Computed values

formula  space group  system  functional  remark  surface energy [J/m²]
(112)-oriented scheelite ThGeO4 surface  -  -  r2SCAN meta-GGA  -  1.20
(100)-oriented N2SeS2O2 surface  No. 15  -  r2SCAN+rVV10  -  0.13
(100)-oriented LiSn4Se5 surface  No. 87  -  r2SCAN+rVV10  -  0.38
(121)-oriented Ga4SnSb2Te surface  No. 82  -  r2SCAN+rVV10  -  0.70
(110)-oriented BeCdSn2As4 surface  No. 82  -  r2SCAN+rVV10  -  0.79
(210)-oriented Cu8Mg4Ge4AsTe15 surface  No. 8  -  r2SCAN meta-GGA  -  0.42
(100)-oriented Zr3InC surface  No. 221  -  r2SCAN meta-GGA  -  1.71
(010)-oriented monoclinic Ga2S3 surface  No. 9  -  r2SCAN meta-GGA  -  0.45
(411)-oriented MnPt8 surface  No. 139  -  r2SCAN meta-GGA  -  1.90
(310)-oriented Co3Be5 surface  No. 65  non-spin-polarized  r2SCAN meta-GGA  -  3.01
(110)-oriented pyrochlore Cd2Sb2O7 surface  -  -  r2SCAN meta-GGA  may be polar  1.75
(401)-oriented Ba2Ti6O13 surface  No. 12  -  r2SCAN meta-GGA  -  0.91
Mg8Cd7ZnTe4Se12  P1  (-121) surface  r2SCAN meta-GGA  -  0.41
(10-11)-oriented Sr3Pt2 surface  No. 148  -  r2SCAN+rVV10  -  0.68
(01-15)-oriented Sc8MgTi9B36 surface  No. 166  -  r2SCAN meta-GGA  -  3.24
(011)-oriented beta-NaVO3 surface  -  -  r2SCAN+rVV10  -  0.60
(001)-oriented In31RhTe16S32 surface  No. 8  -  r2SCAN meta-GGA  may be polar  0.45
La2PdCu3  Fmmm  (111) surface  r2SCAN meta-GGA  -  0.96
(102)-oriented CaMg8Hg15Cd8S32 surface  No. 82  -  r2SCAN meta-GGA  -  0.41
(11-20)-oriented La8Ti7Sb8SiO48 surface  No. 149  -  r2SCAN meta-GGA  -  2.02
(001)-oriented Nb3Te2 surface  No. 139  -  r2SCAN+rVV10  -  0.24
(0001)-oriented Fe5Co2 surface  No. 166  -  r2SCAN meta-GGA  -  2.84
(10-10)-oriented MgAu2Ga surface  No. 194  -  r2SCAN+rVV10  -  1.32
(10-14)-oriented TiVO3 surface  No. 161  -  r2SCAN meta-GGA  may be polar  1.71
(001)-oriented CuAu II surface  -  -  RPBE  -  0.86
(3-1-21)-oriented FeCo3Ni3 surface  No. 146  -  r2SCAN meta-GGA  -  2.26
(010)-oriented NdFe5Ga7 surface  No. 44  -  r2SCAN meta-GGA  -  1.35
(001)-oriented Ti8NiZn3 surface  No. 123  non-spin-polarized  r2SCAN meta-GGA  -  1.76
(10-17)-oriented InSb3Se6 surface  No. 160  -  r2SCAN+rVV10  -  0.41
(201)-oriented CaAu6 surface  No. 15  -  r2SCAN meta-GGA  -  0.97
(110)-oriented chalcopyrite MgGeP2 surface  -  -  r2SCAN meta-GGA  -  0.82
(012)-oriented KInSb4 surface  No. 62  -  r2SCAN+rVV10  -  0.57